Within r2SCAN+rVV10, a wurtzite GaN (0001) slab model (space group P63mc, 2 cation layers, no substrate) (2×2 slab model with a 35 Å² cross section, F⁻/H⁺ added to the positive/negative side, 3 per side) (remark: not checked against measurements) is found to have a ⟨d_bond⟩ in cation layer 1 from the P+ face of 1.984 Å and a ⟨d_bond⟩ in cation layer 2 from the P+ face of 1.938 Å.
Within DD-PBE0 on HSE06 geometries, a nearest-neighbor C_Si–v_Si pair in β-silicon nitride (charge 0, spin 1, about C1 symmetry, nucleus: N with 1 N at 1.37 Å and 2 Si at 1.84 to 1.85 Å, 3.71 Å from the atom with the most spin) (remark: the ground state is unsure) is found to have an isotropic ¹⁴N hfcc of 15.5 MHz, a nitrogen-14 anisotropic hyperfine parameter (A∥ − a)/2 of 11.2 MHz, a ¹⁴N nuclear quadrupole coupling constant of 3.79 MHz and a Voronoi spin population of the atom of 0.410 electrons.
Within harmonic transition-state theory on optB88-vdW//rev-vdW-DF2, the reaction MoOCl4* + Si* → MoOCl3* + SiCl* on Si-terminated hexagonal MoSi2(10-11) (remark: the same calculation in rev-vdW-DF2 missed its lab check on barriers) is found to have a log10 of the forward rate coefficient in s⁻¹ per surface site at 200 °C, for unit coverages of the reactants of 6.3, a log10 of the forward rate coefficient in s⁻¹ per surface site at 300 °C, for unit coverages of the reactants of 7.6, a log10 of the forward rate coefficient in s⁻¹ per surface site at 400 °C, for unit coverages of the reactants of 8.5 and a log10 of the reverse rate constant in s⁻¹ at 300 °C, per site at unit coverages of 0.9.
Within RPBE on rescaled r2SCAN geometries, a freestanding 1.1-nm-thick (111)-oriented thin film of cubic rhodium (Rh) (Fm-3m, cubic) (5 atomic layers thick, top surface covered by an ordered chlorine overlayer at 8 atoms nm⁻²) (remark: this method missed its lab check on elements' work functions) is found to have a WF (avg. of top and bottom faces) of 4.98 eV.
Within rev-vdW-DF2//r2SCAN+rVV10, the reaction Ga* + 3 F* + 2 HBr(g) → Ga vacancy + GaFBr2(g) + 2 HF(g) at a top Ga atom (originally bonded to 3 F and 2 O) on fluorinated β-Ga2O3(010), with 11.6 F per nm² (1.37 nm² cell) (remark: r2SCAN+rVV10 missed its lab check on which materials etch; the surface is metastable, as it has a lower form) is found to have an energy of the overall reaction per atom removed of 2.92 eV.
Within r2SCAN, a nearest-neighbor S_O–H_i pair in wurtzite zinc oxide (charge +1, Cs symmetry, local vibrational mode: the highest of 4 found about its light atoms, mainly a stretch of O-H) (remark: further local modes may be missing) is found to have a ν_harm of 3477 cm^-1, a harmonic LVM frequency ω after D-for-H substitution at the defect of 2530 cm^-1 and a harmonic LVM frequency with one ¹⁶O located 0.98 Å from the defect H replaced by ¹⁸O of 3466 cm^-1.
Within optB88-vdW//r2SCAN+rVV10, the reaction C4H12NOSi* + H2O → C4H13NOSi + OH* at a full inhibitor layer of bis(dimethylamino)dimethylsilane (bound by SiMe2(NMe2)2 + H* → SiC4H12N* + C2H7N; 2.0 per nm²) on amorphous TiO2 with 4.1 OH per nm² (1.46 nm² cell) (remark: r2SCAN+rVV10 missed its lab check on layers' densities and losses; one patch of a glass that a learned potential made) is found to have an energy of the adsorbed products relative to the separated reactants of -0.44 eV, a reaction energy including product desorption, relative to the separated reactants of 1.24 eV and a desorption energy of the gaseous by-product of 1.68 eV.
Within r2SCAN on HSE06 geometries, a nearest-neighbor Al_Si–Cu_i pair in alpha-quartz silica (P3221, trigonal) (charge -1, spin 1/2, about C2 symmetry, nucleus: O with 2 Si at 1.61 to 1.62 Å, 3.36 Å from the atom with the most spin, mean of 2 alike) (remark: this charge is never the stable one; in a test radical the isotropic part was over 25% off the all-electron value) is found to have a ¹⁷O isotropic hyperfine coupling constant of -6.93 MHz and an anisotropic part b of the ¹⁷O hyperfine interaction (A∥ = a_iso + 2b) of -0.83 MHz.
Within ωB97M-V//ωB97X-D3(BJ), the gas-phase dissociation Ti(NH2) → Ti + NH2 (remark: not checked against measurements; a ground state's spin is unsure) is found to have a D_0 of 3.27 eV.
Within r2SCAN-D4//ωB97X-D3(BJ), the gas-phase dissociative ionization e⁻ + Si(OH)2(OMe)2 → Si(OH)(OMe)2⁺ + OH + 2 e⁻ (remark: not checked against measurements) is found to have an Eth (thermochemical, 0 K) of 12.02 eV.
the step in which adsorbed Ru(CH3) and adsorbed O react to give adsorbed Ru(CH2) and adsorbed OH on Ru(0001) was studied in harmonic transition-state theory on rev-vdW-DF2 (remark: this method missed its lab check on barriers), where its log10 of the forward rate coefficient in s⁻¹ per surface site at 200 °C, for unit coverages of the reactants equals -2.3, its log10 of the forward rate coefficient in s⁻¹ per surface site at 300 °C, for unit coverages of the reactants equals 0.1, its log10 of the forward rate coefficient in s⁻¹ per surface site at 400 °C, for unit coverages of the reactants equals 1.8 and its log10 of the reverse rate constant in s⁻¹ at 300 °C, per site at unit coverages equals 6.8.
Within r2SCAN+rVV10, acetic acid adsorbed on 4H-SiC(0001), with one H on each top Si atom (coverage 1.02 per nm², intact) is found to have a net QTAIM charge of the adsorbate of -0.01 e and a vacuum level shift ΔE_vac due to adsorption of -0.13 eV.